Crystal	Symmetry	System	Theory	Remark	Result
diamond cubic Si	No. 227	Cᵢ-Sb(Si) pair, spin magnetic moments of 0 and 1 μB in charge states +1 and 0, respectively	hybrid DFT (HSE06)	such barriers missed their lab check, and real ones can be far lower	Marcus barrier for hole capture in charge state 0 0.47 eV
bixbyite In2O3	Ia-3	N on O's site, net spin 0 μB at charge +5 and 1 μB at charge +4	HISS	it has rearranged away from the named sites; an unsure charge correction; the same atoms are lower as another defect; such barriers missed their lab check, and real ones can be far lower	non-radiative electron-capture barrier by Marcus theory, starting from charge state +5 0.34 eV
hexagonal GaN	-	V(Ga)-Mg(Ga) pair, spin magnetic moments of 1 and 0 μB in charge states +1 and 0, respectively	hybrid DFT (HSE06)	other motions may carry the capture; the carrier moves to other atoms on the way, and a lower barrier may exist; such barriers missed their lab check, and real ones can be far lower	Marcus barrier for hole capture in charge state 0 0.09 eV
zinc-blende GaAs	F-43m	Zn on Ga's site next to a vacancy of As, net spin 1 μB at charge +1 and 0 μB at charge 0, in a metastable form at charge 0	hybrid DFT (HSE06)	one charge is never the lowest (negative U); other motions may carry the capture; one vibration describes it poorly; from an extrapolated curve; such barriers missed their lab check, and real ones can be far lower	non-radiative electron-capture barrier by Marcus theory, starting from charge state +1 0.11 eV